Q: What does r²SCAN+rVV10 give for a gain peak (mostly the Si-H stretch of SiH bonded to three Si) in the infrared difference spectrum (after less before, reacting groups only, field normal to the surface, 20 cm-1 line width) of the step Cl* + H* → HCl(g) (with one atom from each of two neighbouring top atoms that aren't dimerised (SiH-Cl and SiH-H); each site atom also has an outer H) on Si (001) (2×1 phase, H-capped elsewhere) (2.4 nm² supercell) (remark: the product may have lower forms)?
A: The harmonic vibrational wavenumber ν̃ is 2156 cm⁻¹.

Task: estimate the r²SCAN result for C_Si-S_O in alpha-quartz silicon dioxide (charge 0, C1 symmetry, local vibrational mode: the 2nd highest of 3, in a phonon gap) (remark: its lab check passed, but had no case like this; may lie within the host's longitudinal optical band).
Answer: ω_harm 907 cm⁻¹ and harmonic frequency with ¹³C substituted for ¹²C at the defect C atom 896 cm⁻¹